Calculations on monoclinic BiAs7S12 (space group Pm, No. 6) with rev-vdW-DF2 (remark: doubtful: it includes the strain energy of another functional's geometry) yield a ΔEf of -0.23 eV/atom.

Calculations on hexagonal PtSeTe (space group P6_3mc, No. 186) with r2SCAN+D3(BJ) yield a ΔEf of -0.07 eV/atom.